{"formula": "F⁻-induced Si–O scission of Si(NH2)3-OSiH3 (SiON cluster model) in water", "case": "plus 3 explicit H2O, etchant conc. 1 M, proceeding associatively", "xc": "ωB97M-V/SMD//B3LYP-D4", "remark": "this method missed its lab check", "electronic energy of the entrance-channel complex relative to the separated-reactant asymptote [kJ/mol]": -38.8, "ΔE_elec of TS1 (Si-F formation) vs. separated reactants [kJ/mol]": -15.8, "E_elec rel. to isolated reactants (INT, adduct) [kJ/mol]": -47.5, "electronic energy ΔE of the second TS (rupture of the Si–O bond) measured from the separated reactants [kJ/mol]": 3.2, "electronic energy change from the isolated reactants to the product complex [kJ/mol]": -67.6}
{"formula": "m-HfO2 (001) slab in vacuum (P21/c, 6 cation layers)", "case": "added O coverage of 1 per 26 Å² on each face, bound as peroxide", "xc": "r2SCAN on r2SCAN+rVV10 geometries", "remark": "not checked against measurements", "γ_surf (mean of both faces, relative to the crystal and free O2 at 0 K) [J/m²]": 1.8, "relative energy ΔE taking the bulk m-phase (P21/c) and isolated O2 at 0 K as zero [meV per cation]": 505.8, "E_ads per O bound as peroxide (vs. bare film + O2, negative if favorable) [eV]": 0.127, "magnitude of the vacuum potential step across the slab [eV]": 0.00}